Zr3Mn3Sn2 (P-6m2)
functional: MACE-MPA-0 (machine-learned potential)
C44: 25.26 GPa
VRH Poisson's ratio: 0.379
polycrystalline longitudinal elastic wave velocity v_l: 3.506 km/s
v_t (polycrystal): 1.547 km/s
Debye temperature from elastic wave velocities: 193.0 K